Simulation summary

r²SCAN+rVV10 predicts that the reaction 1/2 O2(g) → O(surface) on Si0.5Ge0.5(100)-(2×1) precovered with 1 ML H (one per dimer atom), after adsorptive uptake of 0.8 O/nm² (1.23 nm² cell) (remark: this method missed its lab check on metals; a rebuilt layer, which a real surface needn't reach; one random arrangement of the alloy) has a mean reaction energy (from zero up to this coverage) of -3.62 eV.

LAK gives an O vacancy in a stack of monoclinic HfO2(010) between Mo(110) electrodes with 5.6 more O per nm² (6.8 Å from the electrode's outer plane at interface 1, in the monoclinic HfO2, at a site bonded to 4 Hf, 9.4×10¹³ per cm²) (remark: one site in one model; not checked against measurements) a formation energy at the electrode's Fermi level (against O2 molecules) of 6.69 eV, a scavenging energy to move this site's O into the electrode (negative if favourable) (between the electrode's inner atoms) of 6.02 eV and an energy to move this site's O to the nearer interface (negative if favourable) of 2.87 eV.

r²SCAN+rVV10 predicts that HfO2 (polar orthorhombic, No. 29) doped with Sc on 12.5% of cation sites and F on 6.25% of anion sites (stress-free, one quasi-random Hf28Sc4O60F4 cell) has an effective coordination number of F of 2.9 and a mean bond length of F of 2.213 Å.

r²SCAN+rVV10 gives isolated Cd atom on a suspended pristine 1H-MoTe2 monolayer (where it lands) (remark: this method missed its lab check) a distance from the sheet's mid-plane of 4.77 Å.

ωB97M-V//ωB97X-D3(BJ) gives gaseous BEt3 (name: triethylborane) a vertical ionization energy of 10.03 eV and an adiabatic ionization energy of 9.11 eV.

r²SCAN molecular dynamics predicts that a recoiling O atom in SiO2 (α-quartz structure, bonded to 2 Si, 180-atom cell at 0 K, kicked along [0.45 0.55 -1 -0.62], 48° from pointing at a bonded neighbour, on a line that passes 0.6 Å from the O atom 4.5 Å ahead, one trajectory after a recoil of 22.6 eV) has a potential energy over the perfect crystal's (at 2.73 fs) of 2.39 eV, a potential energy over the perfect crystal's (at 4.1 fs) of 4.37 eV, a potential energy over the perfect crystal's (at 5.53 fs) of 5.36 eV, a potential energy over the perfect crystal's (at 8.62 fs) of 6.62 eV, a potential energy over the perfect crystal's (at 12.84 fs) of 9.96 eV and a potential energy over the perfect crystal's (at 18.86 fs) of 11.50 eV.

r²SCAN+rVV10 predicts that an isolated slab with 8 metal-atom layers built from bulk antipolar Pbca HfO2 in the (011) orientation (indexed on a 10.0 × 5.2 × 5.0 Å cell, bare) (remark: not checked against measurements; the k-mesh can miss a band edge) has an ionisation energy (mean of both faces) of 6.70 eV, an electron affinity (mean of both faces) of 2.13 eV and a calculated band gap (counting any surface states) of 4.57 eV.

RPBE ΔSCF on r²SCAN+rVV10 geometries predicts that an N atom (bonded to 2 C and Ta, and to Mo of the surface; one of 3 alike) of intact adsorbed Ta(NMe2)5 on uncovered (110) face of molybdenum (coverage 0.89 per nm²) (remark: its lab check passed, but had no case like this; partly dissociated, with a bond stretched by over 18%; at best metastable, as a reacted form is lower) has a core-level N 1s binding energy (from the Fermi level, calibrated to one measured line) of 398.56 eV.

DFT (r2SCAN) gives Os on C's site in C (Fd-3m) (in its lowest form at each charge) a lowest principal value of the elastic dipole (positive if it expands the crystal) (charge -1, Fermi level at the valence band top) of 39.9 eV, a middle principal value of the elastic dipole (positive if it expands the crystal) (charge -1, Fermi level at the valence band top) of 39.9 eV and a highest principal value of the elastic dipole (positive if it expands the crystal) (charge -1, Fermi level at the valence band top) of 44.7 eV.

DFT (PBEsol) predicts that an asymmetric Σ3 (771)/(113) [1-10] tilt boundary in diamond-cubic germanium (remark: not checked against measurements; a lower structure may exist; may not be converged) has a work of separation of 1.91 J/m².

rev-vdW-DF2 gives the reaction CH3N(CH)CH3* → N(CH3)2* + CH* on Al/Ni-terminated NiAl(110) a C-N distance in the transition state (breaking bond) of 2.21 Å, a magnitude of the transition state's imaginary frequency (rigid slab) of 176 cm-1, a net Bader charge on the adsorbate in the transition state of -1.34 e and a zero-point correction to the forward barrier of -0.11 eV.

ωB97X-D3(BJ) gives gaseous ZrCl4(PMe3)⁺ (doublet, cation of: tetrachloro(trimethylphosphine)zirconium) a Hirshfeld charge on the Zr atom of 0.62 e, a least positive Hirshfeld charge on one Cl atom of -0.12 e, a most positive Hirshfeld charge on one Cl atom of -0.09 e, a Hirshfeld charge on the trimethylphosphine ligand of 0.84 e, a Hirshfeld spin population on the Zr atom of 0.03 and a lowest Hirshfeld spin population on one Cl atom of 0.00.

r²SCAN+rVV10//rev-vdW-DF2 gives SiH3N(CH3)2 adsorbed on the Si-terminated TaSi2(10-12) surface (remark: the same calculation in rev-vdW-DF2 missed its lab check on binding energies; some starts fell apart, so it may be short-lived) a harmonic free energy of adsorption at 10 Pa (200 °C) of -0.36 eV, a harmonic free energy of adsorption at 10 Pa (300 °C) of -0.06 eV and a harmonic free energy of adsorption at 10 Pa (400 °C) of 0.24 eV.

HSE06 (relaxed in HSE06) gives nitrogen substituting for oxygen in amorphous InGaZnO4 (at an O site originally bonded to Zn at 1.92 Å, Zn at 1.95 Å, In at 2.09 Å, Zn at 2.22 Å) (remark: a learned potential made the glass; not checked against measurements, and a related check on crystals missed; one site in one model) an effective correlation energy U of 0.40 eV.

r²SCAN with semicore states predicts that a Zn atom (bonded to 4 O at 1.93 to 2.14 Å) in a-In–Ga–Zn–O with cation ratio In:Ga:Zn = 2:2:1 (defect-free, quenched sample 3) (remark: such values missed their lab check; a learned potential made the glass) has a quadrupole coupling C_Q of ⁶⁷Zn of 22.1 MHz.

ωB97M-V//ωB97X-D3(BJ) gives the gas-phase dissociation WF6(NHMe2)⁺ (in loosely held pieces) → WF6 + HNMe2⁺ (remark: not checked against measurements) a dissociation energy at 0 K of 0.28 eV.